First-principles data

Within PBE0-D3(BJ), gaseous ScCp2(NEtMe) is found to have a dipole moment of 0.53 D, a HOMO energy of -5.53 eV, a theoretical HOMO-LUMO gap of 4.31 eV, a zero-point energy of 732.8 kJ/mol, a standard entropy at 298 K of 517 J/(mol K) and a harmonic wavenumber of the strongest infrared band of 804 cm-1.

gaseous W(CO)5(N2) was studied in PBE0-D3(BJ), where its dipole moment equals 1.47 D, its HOMO energy equals -7.00 eV, its theoretical HOMO-LUMO gap equals 4.84 eV, its zero-point energy equals 131.7 kJ/mol, its standard entropy at 298 K equals 489 J/(mol K) and its harmonic wavenumber of the strongest infrared band equals 2081 cm-1.

Within scalar-relativistic r²SCAN, the isolated neutral H–Cd diatomic system (lowest state found, positive when the dipole vector (− to +) points toward Cd) is found to have a dipole moment (0.05 Å apart) of -0.16 D, a dipole moment (0.07 Å apart) of -0.16 D, a dipole moment (0.1 Å apart) of -0.18 D, a dipole moment (0.125 Å apart) of -0.20 D, a dipole moment (0.15 Å apart) of -0.22 D and a dipole moment (0.2 Å apart) of -0.22 D.

gaseous [BMe2(SH)]2 was studied in PBE0-D3(BJ), where its dipole moment equals 1.45 D, its HOMO energy equals -7.71 eV, its theoretical HOMO-LUMO gap equals 7.23 eV, its zero-point energy equals 468.5 kJ/mol, its standard entropy at 298 K equals 430 J/(mol K) and its harmonic wavenumber of the strongest infrared band equals 1013 cm-1.

gaseous MoF5(OtBu) was studied in PBE0-D3(BJ), where its dipole moment equals 6.24 D, its HOMO energy equals -9.93 eV, its theoretical HOMO-LUMO gap equals 5.53 eV, its zero-point energy equals 362.9 kJ/mol, its standard entropy at 298 K equals 502 J/(mol K) and its harmonic wavenumber of the strongest infrared band equals 706 cm-1.

gaseous GeMe3(OMe) was studied in PBE0-D3(BJ), where its dipole moment equals 1.57 D, its HOMO energy equals -7.22 eV, its theoretical HOMO-LUMO gap equals 6.93 eV, its zero-point energy equals 397.9 kJ/mol, its standard entropy at 298 K equals 423 J/(mol K) and its harmonic wavenumber of the strongest infrared band equals 1130 cm-1.

gaseous AlH2(dmap) (dmap: 1-dimethylamino-2-propoxide) was studied in ωB97X-D3(BJ), where its dipole moment equals 5.58 D.

gaseous YI (name: yttrium monoiodide) was studied in ωB97M-V without VV10//ωB97X-D3(BJ), where its dipole moment equals 2.87 D.